diamond (carbon), O–vacancy pair (V_C–O_C), lowest-energy configuration for each charge state by HSE06 -> E_f(strained) − E_f(unstrained) for q = +1 at EF = E_VBM, hydrostatic ΔV/V0 = -1.5% 27 meV, E_f(strained) − E_f(unstrained) for q = +1 at EF = E_VBM, hydrostatic ΔV/V0 = +1.5% -40 meV, change in defect formation energy at +2% biaxial strain in the (001) plane, most favorable orientation, charge state +1, Fermi level at the VBM 7 meV, strain-induced shift in formation energy for the lowest-energy defect orientation, uniaxial stress along [110], -1% strain, q = +1, EF = E_VBM -20 meV, strain-induced shift in formation energy for the lowest-energy defect orientation, uniaxial stress along [110], +1% strain, q = +1, EF = E_VBM -4 meV
4H-silicon carbide in P6₃mc, F-S pair (Fᵢ–S_C), lowest-energy configuration for each charge state by HSE06 (remark: not checked against measurements) -> formation energy change ΔE_form of the defect in charge state 0 for a -1.5% hydrostatic change in cell volume 386 meV, formation energy change ΔE_form of the defect in charge state 0 for a +1.5% hydrostatic change in cell volume -375 meV, change in defect formation energy at -2% biaxial strain in the (001) plane for charge state 0 894 meV, change in defect formation energy at +2% biaxial strain in the (001) plane for charge state 0 -925 meV, strain-induced shift in formation energy for the lowest-energy defect orientation, uniaxial stress along [100], -1% strain, q = 0 172 meV, strain-induced shift in formation energy for the lowest-energy defect orientation, uniaxial stress along [100], +1% strain, q = 0 -187 meV